InEt3 adsorbed on hydroxylated α-Al2O3(0001), with 15.3 bridging OH per nm² (coverage 0.73 per nm², intact) was studied in r2SCAN+rVV10 (remark: not checked against measurements), where its adsorption energy (negative if bound) equals -1.42 eV. Within HSE06, an O atom (bonded to 3 Al at 1.77 to 1.83 Å; 2.3 Å into the amorphous Al2O3 from the interface) in a stack of Al2O3 on Ge(001) (remark: one small model of the interface) is found to have a ground-state IAO charge of O of -0.93 e. An O atom (bonded to 3 Hf at 2.03 to 2.16 Å; 7.2 Å into the amorphous HfO2 from the interface) in a stack of HfO2-covered Si(001) was studied in PBEsol ΔSCF on HSE06 geometries (remark: atoms' shifts narrowly missed their lab check; one small model of the interface), where its ΔBE(O 1s) vs. the amorphous HfO2 interior mean equals -0.20 eV, its initial-state component of the oxygen 1s chemical shift from the mean peak position inside the amorphous HfO2 equals -0.18 eV and its final-state (relaxation) component of the O 1s chemical shift referenced to the mean peak position inside the amorphous HfO2 equals -0.02 eV. Within HSE06, substitutional palladium on the silicon site (PdSi) in β-Si3N4 (#176) (M_tot = 1 μ_B at q = +1, M_tot = 2 μ_B at q = 0) (remark: the spin is unsure; such energies were too low in their lab check) is found to have a vertical luminescence energy for conduction-band electron capture, initial defect charge +1 of 4.77 eV and an E_abs for hole photoemission to the valence band from q = +1 (vertical) of 1.00 eV. Within r2SCAN on r2SCAN+rVV10 geometries, a surface Ru atom (bonded to 9 Ru, and to I of the adsorbate; level with the adsorbate-free surface's top heavy atom; one of 9 alike) beside reacted TiI4 (split into I3Ti (on Ru) and I (on Ru)) on bare (0001)-oriented ruthenium surface (at a coverage of 0.99/nm²) (remark: other products may be lower) is found to have a Ru Bader charge (ground state) of -0.01 e, a final-state Bader charge of Ru, including the core-hole charge of -0.28 e and an initial-state Ru 3d5/2 CLS range over like atoms (max − min) of 0.13 eV. The reaction MoOCl4 → MoOCl3* + Cl* at a full inhibitor layer of ethanol (bound by EtOH → C2H5O* + ½ H2; 5.9 per nm²) on Mo (110), bare (surface cell area 1.54 nm²) was studied in optB88-vdW//r2SCAN+rVV10 (remark: not checked against measurements; a product has no bond to the surface, and might desorb; the inhibitors move aside, over an unknown barrier), where its reaction energy from the separated reactants to the adsorbed products equals -2.92 eV. single Li atom on a pristine graphene monolayer without a substrate (at its adsorption site) was studied in r2SCAN+rVV10 (remark: this method missed its lab check), where its magnitude of z relative to the sheet midplane equals 1.72 Å. Within LAK on r2SCAN geometries, an O atom (bonded to 2 In and 1 Zn at 1.96 to 2.07 Å) in a-InGaZnO4 at a low density of 5.53 g/cm³ (pristine structure from quench run 7) (remark: such values missed their lab check; a learned potential made the glass) is found to have a ¹⁷O quadrupole coupling C_Q (eQV_zz/h) of -3.09 MHz. Within B3LYP-D4/C-PCM, the second transition state of Ga-As bond breaking during aqueous etching of GaAs with HBr (modeled by the Ga(OH)2(H2O)-AsH2 cluster) (3 further explicit waters, etchant at 1 mol/L, its parts already together, a path on which the metal first binds the new group; at this point: H transfer) is found to have a r(Ga–As_leaving) of 2.441 Å and an imaginary-mode frequency νi (magnitude) of 999 cm^-1. the gas-phase reaction Al(tBu)3 + H2O → Al(tBu)2(OH) + isobutane was studied in transition-state theory on r2SCAN-D4//PBE0-D3(BJ) (remark: not checked against measurements; the reactants first form a complex; the barrier from the reactants' complex may be much higher), where its lg(k′/s⁻¹) at 200 °C and 100 Pa coreactant partial pressure, pseudo-first-order equals 5.8, its lg(k′/s⁻¹) at 300 °C and 100 Pa coreactant partial pressure, pseudo-first-order equals 5.2 and its lg(k′/s⁻¹) at 400 °C and 100 Pa coreactant partial pressure, pseudo-first-order equals 4.8. An aluminum self-interstitial (Al_{i}) in ZrAl3 (#139) (ZrAl3 prototype, tI16) was studied in r2SCAN + transition-state theory with r2SCAN vibrations (remark: this method missed its lab check on diffusion in compounds), where its lg D of the defect itself, ⊥ c, 300 °C, D in cm² s⁻¹ equals -7.4. Within rev-vdW-DF2//r2SCAN+rVV10, the reaction H2(g) + Cl* → H* + HCl(g) (exchange with a surface group; the two bonds swap partners) at a surface Si atom on Cl-covered Si(111) (1.15 nm² cell) (remark: not checked against measurements) is found to have a precursor-state adsorption energy before reaction (negative = bound) of -0.04 eV, a ΔE_rxn from the separated reactants to the separated products of 0.74 eV, an energy of the adsorbed products relative to the separated reactants, before desorption of 0.57 eV and a product desorption energy of 0.16 eV.